Computed values

- aqueous [Si(C4H4O5)(OH)2(H2O)], trigonal bipyramidal, singlet, ligand bound by 1 alcohol O and 1 carboxyl O, protonated at carboxyl O; ligand, in any protonation state: L-malate: B3LYP-D4/C-PCM with no outer waters bond length from Si to the ligand's alcohol O 1.665 Å, bond length from Si to the ligand's carboxyl O 1.767 Å, bond length from Si to hydroxide 1.644 Å, bond length from Si to water 2.014 Å
- [SiO(C$_3$H$_4$O$_3$)(OH)$_2$]²⁻ dianion in the aqueous phase, tetrahedral, singlet, ligand bound by 1 alcohol O; ligand, in any protonation state: L-lactate: B3LYP-D4/C-PCM with no outer waters bond length from Si to the ligand's alcohol O 1.676 Å, bond length from Si to oxo 1.570 Å, bond length from Si to hydroxide 1.672 Å
- aqueous [Si(C6H6O7)(OH)3]⁻, trigonal bipyramidal, singlet, ligand bound by 1 alcohol O and 1 carboxyl O, protonated at carboxyl O ×2; ligand, in any protonation state: citrate: B3LYP-D4/C-PCM with no outer waters bond length from Si to the ligand's alcohol O 1.710 Å, bond length from Si to the ligand's carboxyl O 1.881 Å, shortest bond length from Si to hydroxide 1.669 Å, longest bond length from Si to hydroxide 1.718 Å
- aqueous [Si(C$_6$H$_6$O$_7$)(OH)$_2$(H$_2$O)] complex, trigonal bipyramidal, singlet, ligand bound by 1 alcohol O and 1 carboxyl O, protonated at carboxyl O ×2; ligand, in any protonation state: citrate: B3LYP-D4/C-PCM with no outer waters bond length from Si to the ligand's alcohol O 1.679 Å, bond length from Si to the ligand's carboxyl O 1.788 Å, bond length from Si to hydroxide 1.644 Å, bond length from Si to water 1.915 Å
- [SiO$_2$(C$_2$H$_5$O$_2$)(OH)]²⁻ dianion in the aqueous phase, tetrahedral, singlet, ligand bound by 1 alcohol O, protonated at alcohol O; ligand, in any protonation state: ethylene glycol: B3LYP-D4/C-PCM with no outer waters bond length from Si to the ligand's alcohol O 1.711 Å, shortest bond length from Si to oxo 1.593 Å, longest bond length from Si to oxo 1.607 Å, bond length from Si to hydroxide 1.699 Å